formula & case & theory & remark & result \\
\hline
Si₂H₆* → 2 SiH₃* on I-precovered Mo(110) (6.2 I/nm²) & supercell area of 1.12 nm² & RPBE//rev-vdW-DF2 & not checked against measurements; it may split as it lands; an adsorbed state may be short-lived & reaction energy at infinite separation of the adsorbed species -0.33 eV \\
reaction iPr-dad* → 2 CH3CH(CH3)NCH* on Al-terminated NiAl(100) & iPr-dad: 1,4-diisopropyl-1,4-diazabutadiene & RPBE//rev-vdW-DF2 & not checked against measurements & reaction energy at infinite separation of the adsorbed species -1.03 eV \\
amorphous SiO₂ (1.4 free OH per nm²) & ligand transfer O* + Hhfac → O-H* + hfac*, which hands hfac to a top Si atom (originally bonded to 4 O), 1.45 nm² supercell & HSE06-D3(BJ)//r2SCAN+rVV10 & not checked against measurements; another Si also takes a fifth neighbour, which the equation doesn't show; one patch of a glass that a learned potential made; the site is in a strained three-membered ring; the surface is metastable, as it has a lower form & energy change of reaction from isolated reactants to product, with the surface in its lowest-energy structure found -1.54 eV \\
reaction SiH₃CH₃* → SiH₂CH₃* + H* on Si-terminated tetragonal MoSi₂(112) precovered with 4.0 N(CH₃)₂ per nm² & supercell area of 1.24 nm² & rev-vdW-DF2 & not checked against measurements & reaction energy at infinite separation of the adsorbed species -0.34 eV \\
ligand dissociation step (cyclo[C(CHCH₃)CHCHCHCH])Rh(CHD)(ad) → cyclo[C(CHCH₃)CHCHCHCH](ad) + Rh(CHD)(ad) on the (100) facet of Rh & chd: 1,3-cyclohexadiene & r2SCAN+rVV10//rev-vdW-DF2 & this method puts whole depositions too far uphill; a bond is so stretched that an adsorbate may be little more than its pieces; an adsorbate's ring lies on the surface, and has nearly left its metal & reaction energy at infinite separation of the adsorbed species -0.11 eV \\
formation of SiH₂N(C(CH₃)(NCH(CH₃)₂))(CH(CH₃)₂)* and H* from SiH₃N(C(CH₃)(NCH(CH₃)₂))(CH(CH₃)₂)* on the CoSi₂(110) surface terminated by Co and Si atoms & - & RPBE//rev-vdW-DF2 & not checked against measurements; a lower, chelated state may have been missed & reaction energy at infinite separation of the adsorbed species -1.52 eV \\
Si₂H₆(ads) → 2 SiH₃(ads) on TaSi₂(101̄2) (Si-terminated) with a preadsorbed Si coverage of 11.8 nm⁻² & supercell area of 1.53 nm² & RPBE//rev-vdW-DF2 & not checked against measurements & reaction energy at infinite separation of the adsorbed species -1.47 eV \\
the reaction Hf(N(CH3)2)3(Cp)* → Hf(N(CH3)2)2(Cp)* + N(CH3)2* on Hf/N-terminated HfN(100) & - & optB88-vdW//rev-vdW-DF2 & this method puts whole depositions too far uphill & reaction energy at infinite separation of the adsorbed species -0.97 eV \\
reaction WOF4* + Si* → WOF3* + SiF* on Si-terminated tetragonal WSi2(112) precovered with 12.9 O per nm² & supercell area of 1.24 nm² & optB88-vdW//rev-vdW-DF2 & this method puts whole depositions too far uphill; the surface itself rearranges; it may split as it lands; the layer rearranges into a higher form than its reference, and a lower one may exist; may include a further rebuilding of the surface & reaction energy at infinite separation of the adsorbed species 0.02 eV \\
loss of one F atom from adsorbed Al(CH₃)F₂ to the Al/Ru-terminated RuAl(110) surface, leaving Al(CH₃)F* and F* & - & r2SCAN+rVV10//rev-vdW-DF2 & this method puts whole depositions too far uphill; the slab's lower magnetic state isn't used & reaction energy at infinite separation of the adsorbed species 0.61 eV \\
bare bixbyite Y2O3(111) & ligand transfer O* + CCl4 → O-CCl3* + Cl*, which hands Cl to a top Y atom (originally bonded to 5 O), 1.94 nm² cell & r2SCAN+rVV10 & not checked against measurements; the ligand ends on another atom & ΔE_rxn (separated reactants → product) -4.30 eV \\
splitting of adsorbed SiFI₃ into adsorbed SiFI₂ and one iodine adatom on the silicon-terminated (210) face of HfSi (axis lengths b < c < a) & - & optB88-vdW//rev-vdW-DF2 & not checked against measurements; an adsorbate has partly split & reaction energy at infinite separation of the adsorbed species -0.75 eV \\
cleavage of Si₂H₆* to 2 SiH₃* on Co/Si-terminated CoSi(100) at 3.4 CH₂CHCH₂ nm⁻² precoverage & supercell area of 1.17 nm² & optB88-vdW//rev-vdW-DF2 & not checked against measurements; the layer rearranges into a higher form than its reference, and a lower one may exist; an adsorbed state may be short-lived; it may split as it lands & reaction energy at infinite separation of the adsorbed species 0.04 eV \\
splitting of adsorbed CH₃CH₂CH₂CH₂ into adsorbed CH₃CH₂CH₂CH and one hydrogen adatom on the silicon-terminated (210) face of TiSi (axis lengths b < c < a) & - & optB88-vdW//rev-vdW-DF2 & not checked against measurements & reaction energy at infinite separation of the adsorbed species -0.18 eV \\
reaction ZrF* + H* → Zr* + HF* on Si-terminated ZrSi2(021) (axes c < a < b) & - & optB88-vdW//rev-vdW-DF2 & this method puts whole depositions too far uphill & reaction energy at infinite separation of the adsorbed species 2.54 eV \\
the reaction PH3* → PH2* + H* on Al/Cu-terminated η2-CuAl(001) (axes b < c < a) & - & RPBE//rev-vdW-DF2 & not checked against measurements & reaction energy at infinite separation of the adsorbed species -0.71 eV \\
glassy Si₂N₂O & reaction Si-N + CH3OH → Si-OCH3 + H-N of one molecule with one Si-N bond, a single 1.69 Å bond taken as typical, Si under attack has 1 Si–O and 3 Si–N bonds, leaving N bridges 3 Si with angles of 90° and 156° to the attacked bond & PBE0-D3(BJ) on r2SCAN+rVV10 geometries & the same calculation in r2SCAN+rVV10 missed its lab check on reaction energies; a learned potential made the glass; other bonds change too; the attacked bond doesn't fully break & energy of reaction from the separated gas molecule and glass, negative when energetically favored 2.50 eV \\
LaF₃ (0001) & ligand transfer F* + TiCl4 → Cl* + TiFCl3, which hands Cl to a top La atom (originally bonded to 9 F; already with 2 Cl in place of as many F), 1.33 nm² supercell & r2SCAN+rVV10 & not checked against measurements; other bonds change too & overall reaction energy, separated reactants to separated products -0.26 eV; reaction energy before product desorption, relative to the separated reactants -1.64 eV; product desorption energy 1.38 eV \\
F-terminated rutile TiO₂(110) with terminal and bridging fluorine densities of 5.2 and 5.2 nm⁻², respectively & etch step *TiF2 + *O + HF(g) + H2O(g) → *TiF2-F + *O-H + H2O(g) (HF splitting its H-F bond over TiF2 and O, with H2O as the proton's relay), site with one Ti having initial d(Ti–O) = 1.86, 1.90, 1.90, 2.02 Å and d(Ti–F) = 1.97, 1.97 Å, cell area 1.15 nm² & rev-vdW-DF2//r2SCAN+rVV10 & not checked against measurements; sensitive to the slab's thickness; the product is barely a minimum; the surface is metastable, as it has a lower form & reaction energy before product desorption, relative to the separated reactants 0.03 eV \\
reaction of adsorbed cyclo[CH(O)CHCH₂CH₂CHCH] with adsorbed O to adsorbed cyclo[CH(O)CHCHCH₂CHCH] and OH on Ir(100) & - & optB88-vdW//rev-vdW-DF2 & not checked against measurements & reaction energy at infinite separation of the adsorbed species -0.52 eV \\
amorphous SiBCN (hydrogen content 8 at.%, cell composition Si₂₈B₂₄N₅₄C₈H₁₀) & reaction Si-C + CH3OH → Si-OCH3 + H-C of one molecule with one Si-C bond, one typical bond, r = 1.9 Å, θ(Si–C–X) = 95°/115°/130°, nearest neighbors of attacked Si: 2 N and 2 C, of leaving C: 2 B and 2 Si & r2SCAN+rVV10 & this method missed its lab check on reaction energies; the glass is a bond-switching model; other bonds change too; this glass's gap and easiest reactions may be those of defects; the attacked bond doesn't fully break & energy of reaction from the separated gas molecule and glass, negative when energetically favored 2.43 eV \\
Si₅₂N₅₆H₁₆ supercell representing Si-rich amorphous SiN:H with 13 at% H & reaction Si-Si + HCl → Si-Cl + H-Si of one molecule with one Si-Si bond, d(Si–Si) = 2.43 Å, site selected for a low-lying TS, attacked Si (3 N + 1 Si), leaving Si (1 H + 2 N + 1 Si, at 106°, 110° and 117° to the bond) & r2SCAN on r2SCAN+rVV10 geometries & the same calculation in r2SCAN+rVV10 missed its lab check on reaction energies; the glass is a bond-switching model; other bonds change too; the attacked bond doesn't fully break & energy of reaction from the separated gas molecule and glass, negative when energetically favored 0.50 eV \\
fluorinated α-Al₂O₃ (0001) surface with an F coverage of 10.2 nm⁻² & ligand transfer F* + AlCl(CH3)2 → CH3* + AlFCl(CH3), which hands CH3 to a top Al atom (originally bonded to 2 O and 2 F; already with 2 CH3 in place of as many F), 1.37 nm² supercell & rev-vdW-DF2//r2SCAN+rVV10 & not checked against measurements; other bonds change too; the product has a lower form; the starting surface has a lower form & overall reaction energy, separated reactants to separated products 3.21 eV; product desorption energy 2.19 eV \\
B-doped silica glass with B/Si = 4/15 (simulated as Si₃₀B₈O₇₂) & reaction B-O + HCl → B-Cl + H-O of one molecule with one B-O bond, one typical site, d(B–O) = 1.37 Å, ∠B–O–Si = 131°, attacked B coordination 3 O, leaving O coordination 1 B + 1 Si & rev-vdW-DF2 on r2SCAN+rVV10 geometries & the same calculation in r2SCAN+rVV10 missed its lab check on reaction energies; the glass is a bond-switching model & energy of reaction from the separated gas molecule and glass, negative when energetically favored 0.60 eV \\